First-principles data

Hf substituting for Mo in Mo2GaC MAX phase (space group P63/mmc) (1 in 16) was studied in r2SCAN, where its lattice parameter a equals 3.072 Å, its cell parameter along the c axis equals 13.10 Å, its mean distance between the dopant and its 3 nearest neighbours equals 2.199 Å and its volumetric strain based on volume per atom equals 1.094 %.
Within LDA, the (110) CsCl-type TiRu surface (8.6 Å slab) (remark: doubtful: it includes the strain energy of another functional's geometry) is found to have a surface energy per unit area of 3.08 J m-2.
Within r2SCAN, a (010)-oriented film of tantalum niobium phosphide (Ta2NbP) (approximately 14 Å thick, indexed in the unit cell of the ordered structure) is found to have a calculated band gap of 0.00 eV.
A substitutional bismuth impurity at the sulfur site in Cu3AsS4 (space group #121) (1/16 substitution) was studied in mBEEF, where its DOS within ~0.4 eV of EF equals 0.284 states/eV per atom.
BaRu2BP (space group #107) was studied in PET-OMAD-S (machine-learned potential), where its elastic stiffness coefficient c44 equals 33.79 GPa, its Poisson's ratio (Voigt–Reuss–Hill average) equals 0.255, its aggregate compressional wave velocity VP equals 4.795 km/s, its isotropic aggregate VS equals 2.751 km/s and its Debye temperature (elastic) equals 345.3 K.
Pt substituting for Ir in Nb3Ir (space group Pm-3n) (25% Pt) was studied in WC, where its DOS within ~0.4 eV of EF equals 0.829 states/eV per atom.
the Mo-Ag compound Mo5Ag (space group #12) was studied in r2SCAN, where its ΔEf equals 0.31 eV per atom.
The (001) surface plane of Hf-Ta-W compound HfTa5W6 (space group #71) (13.7 Å slab) was studied in PBEsol, where its surface energy per unit area equals 3.12 J m-2.
zirconium disulfide (space group #36) was studied in rev-vdW-DF2, where its V/N equals 22.7 A^3/atom.
Within PBEsol, Co substituting for Fe in CsFeF4 (space group Pbcm) (12.5% Co) (remark: not the ground state; doubtful: the moment doesn't fit the electron count, so bands are partly filled on this k-mesh) is found to have a total magnetization of the cell of 38.63 Bohr magnetons and a largest on-site spin moment of 4.001 Bohr magnetons.
Within PBEsol+DMFT, the Ta-Tc-Ir-Al compound TaTcIrAl (space group #216) is found to have a largest long-lived d-shell local moment in the paramagnetic state of 0.000 Bohr magnetons and a largest instantaneous d-shell magnetic moment of 1.558 Bohr magnetons.
A neutral Ta interstitial in TaP (space group I41md) (36-atom cell, Ta-rich) was studied in PET-MAD-S 1.6 (machine-learned potential), where its defect formation enthalpy ΔHf equals 6.60 eV.
Within r²SCAN+rVV10, the (11-20) surface plane of magnesium mercury beryllium sulfide (MgHgBeS3) (space group #156) (5.8 Å slab) is found to have an E_vac − E_VBM of 6.06 eV.
A sheet of MoSeTe (space group Imm2) (1 layer) was studied in rVV10, where its cleaving energy equals 0.46 J m-2.
Within r2SCAN, a neutral carbon monovacancy (site 4 of 4) in ordered Ta0.625Nb0.375C (space group #123) (32 atoms per supercell) is found to have a DOS within ~0.4 eV of EF of 0.347 states/eV per atom.
A substitutional rhenium impurity at the germanium site in Zr3GeO8 (space group #121) (1/4 substitution) was studied in r2SCAN (remark: doubtful: differences from other cells or methods may come from unequal k-meshes, smearings or other settings), where its largest on-site spin moment equals 0.528 Bohr magnetons.
Within PBEsol+SOC, the (110) surface plane of Co-Ag-Al compound Co2AgAl3 (space group #123) (4.0 Å slab) is found to have a calculated band gap of 0.00 eV.
A substitutional boron impurity at the oxygen site in anti-CdI2-type dititanium oxide (1/9 substitution) was studied in LDA, where its DOS within ~0.4 eV of EF equals 0.577 states/eV per atom.
The (10-10) surface plane of Ca-Ag-Ga compound CaAg2Ga (space group #166) (5.2 Å slab) was studied in PBEsol, where its surface energy per unit area equals 0.76 J m-2.
A neutral arsenic-on-antimony antisite in Zr10CrSb4As (space group #5) (32 atoms per supercell) was studied in r2SCAN, where its DOS within ~0.4 eV of EF equals 0.780 states/eV per atom.
Rb2In2PoTe (space group P-1) was studied in PET-MAD-S 1.6 (machine-learned potential), where its Voigt–Reuss–Hill shear modulus equals 11.97 GPa, its Hill Young's modulus EH equals 29.90 GPa, its highest Γ-point phonon frequency of the simulation cell equals 164.3 cm^-1, its mixing energy relative to RbInPo and RbInTe in the Cmcm structure equals -2.253 meV/atom, its Poisson's ratio (Voigt–Reuss–Hill average) equals 0.249 and its aggregate compressional wave velocity VP equals 2.666 km/s.
hafnium titanium tin germanide (Hf5TiSn2Ge) (space group #38) was studied in r2SCAN, where its DOS within ~0.4 eV of EF equals 0.453 states/eV per atom.
Within PET-OMat-S (machine-learned potential), MgCd2SSe2 (space group #71) is found to have a compression modulus of 63 GPa.
Within r²SCAN+D4, the (11-20) ordered Ga0.75Al0.25P0.75Sb0.25 surface (space group #160) (6.0 Å slab) (remark: doubtful: it includes the strain energy of another functional's geometry) is found to have a surface energy per unit area of 0.90 J m-2.